First-principles data

Formula  Space group  Case  Functional  Remark  Result
ScPt2  I41/amd  -  DFT-r2SCAN  -  volume 16.3 Å³ per atom
DyCuSn  P63mc  (10-13) face  DFT-r2SCAN  -  surface energy 1.33 J/m²
SrInP  Pnma  -  r²SCAN+rVV10  -  energy of formation -0.76 eV per atom
Na2CaSi4  R-3m  -  DFT-r2SCAN  -  bulk modulus 30 GPa
α-Ge3N4  -  substitutional iron on the germanium site (Fe(Ge))  the study of a defect (r²SCAN, against HSE06's band edges)  -  defect's formation energy in mid-gap, under the growth that favours it 1.71 eV
Zn8RhTi7N16  P1  -  DFT-r2SCAN  -  density 5.13 g/cm³; energy above competing phases 122 meV/atom; cohesive energy 4.80 eV/atom
Sr3Ga2O6  R-3  (21-31) face  DFT-r2SCAN  may be polar  surface energy 1.03 J/m²
Ga3AsTe2Se  Cm  substitutional germanium on the arsenic site (Ge(As))  r²SCAN+rVV10, against HSE06's band edges  -  defect's acceptor level, above the valence-band top 0.00 eV; defect's deepest level, from the nearer band edge 0.00 eV
Ti2NbSi2  P4/mbm  -  r²SCAN+rVV10  -  elongation of the equilibrium shape 1; flatness of the equilibrium shape 1.06; share of the equilibrium shape on its main form of face 49 %; mean surface energy of the equilibrium shape 2.565 J/m²; formation energy of a 5 nm particle -0.507 eV per atom; sphericity of the equilibrium shape 0.96
Zr3Ge2  P4/mbm  (211) face  r²SCAN+rVV10  -  surface energy 2.02 J/m²
beta1-Cu3Al  Fm-3m  (110) face  the study of adsorption in HSE06 (starting from r²SCAN's structures)  -  adsorption energy of H by HSE06 -0.186 eV
A15 Ta3Au  Pm-3n  (210) face  DFT-r2SCAN  -  surface energy 2.58 J/m²
ScZr3N4  Pm-3m  (100) face  RPBE  -  adsorption energy of H by RPBE -0.11 eV; adsorption energy of N by RPBE 0.78 eV; adsorption energy of H less that of N by RPBE -0.888 eV
Fe2B2O5  P-1  -  DFT-r2SCAN  -  volume 10.0 Å³ per atom
MnFe4SiB2  I4/mcm  (103) surface  DFT-r2SCAN  -  surface energy 2.53 J/m²
Ti3V3C  Fd-3m  (111) face  DFT-r2SCAN  -  surface energy 1.93 J/m²
Tb2Pt6Al  C2/m  -  r²SCAN+rVV10  4f moments left out  net moment 0.00 μB per atom
Bi2NiO6  P42/mnm  -  r²SCAN (on a learned potential's structures, which DFT didn't relax again where its forces were small, with any size correction from that potential's own relaxations)  here with no correction for the supercell's size  migration barrier for O by vacancies along the easiest path 1.27 eV
Pb7GaTi8O24  P4mm  -  DFT-r2SCAN  -  largest atomic moment 0.16 μB; magnetisation 0.00 T; lead of parallel spins over the best other order -2 meV per magnetic atom
SrPbO2  Pmmn  -  r²SCAN+rVV10  -  energy of formation -2.04 eV per atom
Sr2Ru3O10  C2/m  -  DFT-HSE06  -  calculated band gap 1.41 eV
Ba2Mg6Si3  P-62m  -  DFT-r2SCAN  -  energy of formation -0.27 eV per atom
Ti63Al  Fmm2  -  DFT-r2SCAN  -  energy of formation 0.00 eV per atom
O'3-NaNiO2  -  neutral oxygen monovacancy (V(O)), oxygen chemical potential at its upper limit  r²SCAN+U  -  defect formation energy 2.65 eV